Computed values

| compound | case | functional | remark | Ead (negative = bound) [eV] | change in E_ads with respect to the pristine surface (positive = less strongly bound) [eV] |
|---|---|---|---|---|---|
| Ru(dmbd)(CO)3 adsorbed on Al-terminated RuAl(100) precovered with 14.9 Al per nm² | 1.61 nm² cell, dmbd: 2,3-dimethylbutadiene | RPBE//rev-vdW-DF2 | the same calculation in rev-vdW-DF2 missed its lab check on clean surfaces; the surface itself rearranges; an adsorbed state may be short-lived; the layer is metastable | 0.78 | 0.53 |